Simulation summary

DFT (r2SCAN) run on BaPr2ZnS5 [I4/mcm] finished: rms displacement at 298 K (Ba, c) = 0.113 Å, rms displacement at 298 K (Ba, perpendicular to c) = 0.111 Å, rms displacement at 298 K (Pr, c) = 0.091 Å, rms displacement at 298 K (Pr, perpendicular to c) = 0.083 Å, rms displacement at 298 K (Zn, c) = 0.078 Å, rms displacement at 298 K (Zn, perpendicular to c) = 0.103 Å
r²SCAN+U run on MgCoCr₄O₈ [No. 119] finished: rms displacement at 298 K (O, c) = 0.068 Å, rms displacement at 298 K (O, perpendicular to c) = 0.067 Å
DFT (r2SCAN) run on olivine-type calcium thiosilicate finished: rms displacement at 298 K (S, a) = 0.114 Å, rms displacement at 298 K (S, b) = 0.111 Å, rms displacement at 298 K (S, c) = 0.101 Å
DFT (r2SCAN) run on GdBiO₄ [No. 15] finished: rms displacement at 298 K (O, a) = 0.085 Å, rms displacement at 298 K (O, b) = 0.082 Å, rms displacement at 298 K (O, c) = 0.088 Å